{"formula": "(001)-oriented polar orthorhombic Hf0.5Zr0.5O2 (space group Pca2_1) between short-circuited titanium-terminated TiN(111) electrodes", "case": "8 cation planes thick, ordered alloy, rock-salt TiN strained to fit the film, abrupt single-domain model, polarization counted from cubic fluorite, with Pt in place of the metal of the electrode's first plane at its top interface, polarized toward the top interface", "xc": "TASK on r2SCAN+rVV10 geometries", "remark": "not checked against measurements; an electrode reconstructed; the reference film became distorted at an interface", "change of the top interface's conduction-band barrier relative to the unmodified interface [eV]": 2.79}